A sheet of SnPtSe4 was studied in HSE06@PBE, where its calculated band gap equals 1.50 eV.
monoclinic NbS2Cl2 (C2/m) was studied in optB88-vdW, where its calculated band gap equals 1.21 eV. Experimentally, it has a band gap of 1.89 eV (single crystal, 298 K, indirect, optical absorption).